DFT results

formula & system & method & remark & energy relative to the polar Pca21 film [meV per formula unit] \\
\hline
antipolar orthorhombic (Pbca) Hf0.5Zr0.5O2 with Er on 6.25% of the cation sites and compensating vacancies on 1.56% of the O sites & clamped to the polar phase's (001) plane at 0% biaxial strain, in its own lowest orientation, one quasi-random Hf15Zr15Er2O63 cell & LDA & not checked against measurements & -10.7 \\
monoclinic (P21/c) ZrO2 with Ba on 6.25% of the cation sites and compensating vacancies on 3.12% of the O sites & clamped to the polar phase's (001) plane at 0% biaxial strain, in its own lowest orientation, one quasi-random Zr30Ba2O62 cell & r2SCAN & not checked against measurements & -19.7 \\